| crystal | space group | functional | result |
|---|---|---|---|
| rhombohedral Y₂H₄S | R3̄m, no. 166 | HSE | calculated smallest direct gap 2.11 eV; calculated band gap with SOC 1.87 eV |
| orthorhombic K₂CaCl₄ | Pbam, no. 55 | r²SCAN + SOC | spin splitting of the valence band 0.00 meV; spin-splitting parameter α of the valence band 0.00 eV Å; conduction-electron spin splitting 0.00 meV; conduction-band spin-splitting constant α 0.00 eV Å |
| Ba5Sr2Nb3O15 | I4 | r²SCAN | magnetisation μ_0M 0.030 T; spin polarization ratio at the Fermi level -96 % |
| cubic HfPdZnAl | F4̄3m, no. 216 | r²SCAN | mean atomic volume 16 Å^3/atom |
| tetragonal Hf₂NiPd₃ | P4mm, no. 99 | r²SCAN | Hf 5d orbital occupancy per atom 2.9; occupied Hf 5d band centre relative to E_F -2.59 eV; Ni 3d orbital occupancy per atom 8.9; occupied Ni 3d band centre relative to E_F -1.34 eV; Pd 4d orbital occupancy per atom 9.2; occupied Pd 4d band centre relative to E_F -3.30 eV |
| orthorhombic Ca₄Pt₃Ge | Pmm2, no. 25 | r²SCAN | position of the reflectivity dip 690 nm; dip reflectance 42 % |
| La2RuAl | P63cm | r²SCAN | nearest-neighbour La–Ru distance 2.54 Å; nearest-neighbour Ru–Al distance 2.72 Å |
| orthorhombic C₃H₇MnNO₆ | Pna2₁, no. 33 | HSE | calculated band gap 4.9 eV |
| monoclinic Tl₃Mg₂NpSe₆ | C2/m, no. 12 | r²SCAN+rVV10 | m*_DOS (electrons) 4.7 mₑ; effective density of states for electrons at T = 300 K 2.5e+20 cm⁻³; ΔE to next CB (same spin) 0.26 eV; m_h* 1.2 mₑ; hole density-of-states effective mass 3.2 mₑ; effective density of states in the valence band at 300 K 1.4e+20 cm⁻³ |
| tetragonal Pr₂WC₂ | P4₂/mnm, no. 136 | r²SCAN | avg. Bader vol. (Pr) 21.2 Å3; avg. Bader vol. (W) 18.5 Å3; avg. Bader vol. (C) 14.4 Å3 |
| orthorhombic Zr₆CoRh₅ | Immm, no. 71 | r²SCAN | electric field gradient V_zz at Co 0.16 ×10²¹ V/m²; η_Q(Co) 0.96; magnitude of the Co quadrupole coupling constant 1.60 MHz; maximum cobalt nuclear quadrupole resonance (NQR) frequency 0.310 MHz |
| SrCaNBr | R3m | r²SCAN | calculated smallest direct gap 2.52 eV |
| rhombohedral SrNi₄Sb₂ | R3̄m, no. 166 | r²SCAN | Ni 3d orbital occupancy per atom 9.0; occupied Ni 3d band centre relative to E_F -1.77 eV; Sb 5s orbital occupancy per atom 1.6; occupied Sb 5s band centre relative to E_F -10.30 eV; Sb 5p orbital occupancy per atom 4.0; occupied Sb 5p band centre relative to E_F -3.85 eV |
| tetragonal MgGa₂SiAs₄ | I4̄2m, no. 121 | r²SCAN | r2SCAN band gap without spin-orbit coupling 1.19 eV |
| CeRu2Si2 | I4/mmm | r²SCAN | Si 3p orbital occupancy per atom 2.6; occupied Si 3p band centre relative to E_F -3.40 eV |
| hexagonal ZrPdAl | P6₃/mmc, no. 194 | r²SCAN | magnitude of the Pd quadrupole coupling constant 111 MHz; maximum palladium nuclear quadrupole resonance (NQR) frequency 33.2 MHz; electric field gradient V_zz at Al 2.55 ×10²¹ V/m²; η_Q(Al) 0.00; magnitude of the Al quadrupole coupling constant 9.05 MHz; maximum aluminum nuclear quadrupole resonance (NQR) frequency 2.72 MHz |